DFT results

1. LiTiIr2 in Fm-3m, element: Ir: r²SCAN, with a core hole mean E_B(Ir 4f7/2) with the core hole included 59.79 eV, site-to-site spread in Ir 4f7/2 binding energy (max − min) 0.00 eV